Computed values

Q: What does HSE06 hybrid DFT give for N3 Ta1 Ti2 (Immm)?
A: The density of states within about 0.2 eV of the Fermi level is 0.347 states/eV per atom.

Q: What does r2SCAN meta-GGA give for IrB2 (Pmmn)?
A: The volume is 9.6 Å³/atom.

Q: What does SOGGA give for Mo1 Zr4 (C2/m)?
A: The volume is 20.4 Å³/atom.

Q: What does r2SCAN meta-GGA give for Al1 Cu1 Ni1 (Imm2)?
A: The resistivity at 300 K is 7.2 μΩ cm.

Task: estimate the r2SCAN+D3(BJ) result for Cd4 Hg1 S1 Te4 (R3m).
Answer: formation energy -0.49 eV/atom

Q: What does MACE-MPA-0 (machine-learned potential) give for NbV2In (P4/mmm)?
A: The volume is 16.7 Å³/atom.

Q: What does HSE06 hybrid DFT give for As1 B3 P1 Sb1 (Cm) (-1.6% [100] uniaxial strain)?
A: The calculated band gap is 1.35 eV.

Q: What does PET-MAD-S 1.6 (machine-learned potential) give for Al4 As1 N1 P2 (Pm)?
A: The lowest optical phonon at the zone centre (negative if imaginary) is 103.0 cm⁻¹.

Task: estimate the PET-OMat-S (machine-learned potential) result for Na2Mg2SbBi (P4mm).
Answer: shear modulus (Hill average) 12.54 GPa, Young's modulus (Hill average) 32.18 GPa, elastic constant C11 52.93 GPa, elastic constant C12 7.80 GPa, elastic constant C13 14.66 GPa and elastic constant C33 42.87 GPa

Task: estimate the HSE06 hybrid DFT result for Cu1 Ga1 Ni2 (P4/mmm).
Answer: density of states within about 0.2 eV of the Fermi level 0.187 states/eV per atom, shear modulus (Hill average) 79.49 GPa, Young's modulus (Hill average) 206.8 GPa, elastic constant C11 266.6 GPa, elastic constant C12 96.96 GPa and elastic constant C13 150.8 GPa

Q: What does r2SCAN meta-GGA give for Cu1 Ir2 Rh2 Ru1 W2 (C222)?
A: The density of states within about 0.4 eV of the Fermi level is 0.601 states/eV per atom, the highest zone-centre vibration of the computed cell is 234.1 cm⁻¹ and the energy of mixing from WCuIrRh and WRuIrRh in the I-4m2 structure is 21.09 meV/atom.

Q: What does r2SCAN meta-GGA give for Bi1 Br6 Cs1 Zn1 (P312)?
A: The calculated smallest direct gap is 3.920 eV.

Q: What does HSE06 hybrid DFT give for Ca1 Mn1 Se2 (R3̄m) (remark: not the ground state)?
A: The volume is 23.2 Å³/atom.

Q: What does TM give for In1 K1 Se4 Ta1 Tl1 (I222)?
A: The formation energy is -0.71 eV/atom.

Task: estimate the MACE-MPA-0 (machine-learned potential) result for Ba1 Hf2 La1 O6 (P4/mmm).
Answer: volume 14.5 Å³/atom

Q: What does MACE-MPA-0 (machine-learned potential) give for Hf3 O1 Zr1 (Pm3̄m)?
A: The longitudinal speed of sound in a polycrystal is 4.050 km/s, the transverse speed of sound in a polycrystal is 2.112 km/s and the elastic Debye temperature is 268.3 K.

Task: estimate the vdW-DF3-opt1 result for LiHfRhPb (F-43m) (remark: without LO-TO splitting).
Answer: highest zone-center phonon 366 cm-1

Q: What does r2SCAN meta-GGA give for LaNi2PC (Cmcm)?
A: The formation energy is -0.50 eV/atom.

Q: What does r2SCAN meta-GGA give for Al1 Mg1 Zr2 (P4/mmm)?
A: The density of states within about 0.2 eV of the Fermi level is 0.671 states/eV per atom, the mean Fermi velocity is 3.505 10⁵ m/s, the shear modulus (Hill average) is 41.73 GPa, the Young's modulus (Hill average) is 106.8 GPa, the elastic constant C11 is 120.0 GPa and the elastic constant C12 is 79.25 GPa.

Q: What does r2SCAN meta-GGA give for Ir7 Ni1 (Fm3̄m) (remark: without LO-TO splitting)?
A: The highest zone-center phonon is 215 cm-1.

Task: estimate the DFT (PBEsol) result for Mg2Sc6BO (Fm-3m).
Answer: longitudinal speed of sound in a polycrystal 6.511 km/s, transverse speed of sound in a polycrystal 3.433 km/s and elastic Debye temperature 426.7 K

In experiments on BaO (NaCl type, Fm-3m), the smallest direct gap is 3.98 eV (single crystal, 2 K, direct gap at X point).
Q: What does HSE06 hybrid DFT give for NiAs-type BaO?
A: The calculated smallest direct gap is 3.869 eV.

Q: What does r2SCAN meta-GGA give for C54 TiSi₂ (biaxially strained by -2.4% in the (001) plane) (remark: without LO-TO splitting)?
A: The highest zone-center phonon is 448 cm-1.

Q: What does r2SCAN+rVV10 give for ZnCd2O3 (Cmc21)?
A: The calculated band gap is 0.30 eV.